First-principles data

* AlSi2B4O5N4(OH) (P-1): G0W0@r2SCAN calculated smallest vertical QP gap minus fundamental QP gap (G₀W₀ without e–h interaction) 0.76 eV
* ZrTi2O6 (P1, #1), (010) surface: r²SCAN surface formation energy 1.1 J/m2
* Bi2SCl4 (P21/m, #11): r2SCAN+rVV10 volume per atom 25 A^3/atom
* Ge2Se3S (I41/acd, #142): HSE06 calculated electronic band gap 2.3 eV
* BaLa4Al3Si7 (P-6m2, #187): r²SCAN bulk elastic modulus 73 GPa
* CaMnGeO4 (Pnma, #62): r2SCAN+U formation energy -2.4 eV per atom
* UV2O7(SeO3) (P-1, #2): r2SCAN+rVV10 mass per unit volume 4.65 g/cm3, decomposition energy (negative if stable) 51 meV per atom, cohesive energy of the solid 5.68 eV per atom
* Co3IrSb4S4 (R3): r²SCAN bulk elastic modulus 124 GPa
* Hf9ZrInGa3C6Sb (P3m1): r²SCAN formation energy -0.8 eV per atom
* Pb7TcS24 (Cm, #8): HSE06 calculated minimum direct band gap 0.40 eV
* NaLi2NbSi4O12 (P2/c, #13): HSE06 calculated minimum direct band gap 4.21 eV
* Ti4TaTe4 (I4/m): r²SCAN volume per atom 23 A^3/atom
* Hg5Cd5Te2S8 (I-4, #82): r2SCAN+rVV10 net magnetization 0.0 μB/atom
* TlIn5Hf2(BO3)8 (R-3, #148): r²SCAN bulk elastic modulus 122 GPa
* Ni17O16 (R3m, #160): r²SCAN volume per atom 9 A^3/atom
* Mo2NiRu (Pmmn, #59), (001) surface, non-spin-polarized: r²SCAN surface formation energy 2.5 J/m2
* CsPt2Zn2 (I4/mmm, #139): r2SCAN+rVV10 shear elastic modulus 28 GPa, E-modulus 75 GPa
* Na16Li4H2(CH3)(CN2)8(NH2) (P1, #1): HSE06 calculated electronic band gap 4.9 eV
* NaCaP (F-43m, #216), elements: metals: r²SCAN formation energy of the most stable exchange antisite pair 0.23 eV
* Gd2TiO5 (Pnma): HSE06 calculated electronic band gap 5.1 eV
* Cs4Li4Cu2Ga2Se5S3 (P1, #1), (010) surface: r²SCAN surface formation energy 0.4 J/m2
* CsNbB2O6 (Pmn21, #31): HSE06 calculated electronic band gap 4.8 eV
* CaAl2S4 (Fddd, #70): a calculation of Ce³⁺'s light (r2SCAN+U ΔSCF and a learned potential's force constants) linewidth of each of the two Ce(III) emission sub-bands at 300 K 123 meV
* LiPd2ScTe2 (I-42d, #122): r2SCAN+rVV10 formation energy -1.0 eV per atom